DFT results

[DFT-PBEsol] CuAl3In2Se8 (P-4) (remark: without LO-TO splitting): top optical phonon = 387 cm-1
[MACE-MPA-0 (machine-learned potential)] Cr2Ti2C3N (R-3m) (remark: without LO-TO splitting): top optical phonon = 649 cm-1
[EAM (force field)] Cu2Ni3Pt (P-3m1) (remark: without LO-TO splitting): top optical phonon = 297 cm-1
[MACE-MPA-0+D3(BJ) (machine-learned potential)] ZnSn2Mg3O6 (P4mm) (remark: without LO-TO splitting): top optical phonon = 652 cm-1
[MACE-MPA-0 (machine-learned potential)] InV3 (P4/mmm) (remark: without LO-TO splitting): top optical phonon = 190 cm-1
[MACE-MPA-0 (machine-learned potential)] Y3Ni4Ge4 (Immm) (remark: without LO-TO splitting): top optical phonon = 228 cm-1
[rVV10] alpha-krypton difluoride, at 4 GPa (remark: without LO-TO splitting): top optical phonon = 474 cm-1
[PET-MAD-S 1.6 (machine-learned potential)] AgBaF6 (R-3m) (remark: without LO-TO splitting): top optical phonon = 528 cm-1
[DFT-PBEsol] Cd2Sr3P4 (C2/m) (remark: without LO-TO splitting): top optical phonon = 398 cm-1
[SevenNet-0 (machine-learned potential)] CeRhCoSnSi (Imm2) (remark: without LO-TO splitting): top optical phonon = 398 cm-1
[DFT-PBEsol] HgPt2Sc (P4/mmm) (remark: without LO-TO splitting): top optical phonon = 217 cm-1
[DFT-PBEsol] Pd4MoTi (C2/m) (remark: without LO-TO splitting): top optical phonon = 241 cm-1